According to r²SCAN+rVV10, the reaction Mo(NtBu)2(NMe2)2 → Mo(NtBu)2(NMe2)* + NMe2* (Mo(NtBu)2(NMe2)2 = bis(tert-butylimido)bis(dimethylamido)molybdenum) at a full inhibitor layer of 3-hexyne (bound by hexyne → C6H9* + ½ H2; 3.4 per nm²), less one molecule per cell, on clean W(110) (supercell area of 1.48 nm²) (remark: the inhibitors move aside, over an unknown barrier) has a Bader partial charge on the reacting W atom in the transition-state structure of 0.30 e, a Bader partial charge on the reacting Mo atom in the transition-state structure of 2.09 e and a Bader partial charge on the reacting N atom in the transition-state structure of -1.17 e.